{"formula": "monoclinic ZrO2", "sg": "P21/c", "case": "C–Ga complex (C_O–Ga_Zr), most stable configuration of each charge state", "xc": "DD-r2SCAN", "remark": "not checked against measurements", "trace of the relaxation volume tensor for q = +2, E_F at the VBM [Å^3]": 0.7, "relaxation volume for q = +2, E_F at the CBM [Å^3]": 1.4}
{"formula": "quartz (SiO2)", "sg": "P3221", "case": "Al–Li complex (Al_Si–Li_i), most stable configuration of each charge state", "xc": "DD-r2SCAN", "remark": "not checked against measurements", "trace of the relaxation volume tensor for q = +1, E_F at the VBM [Å^3]": 12.4, "relaxation volume for q = +1, E_F at the CBM [Å^3]": 33.1}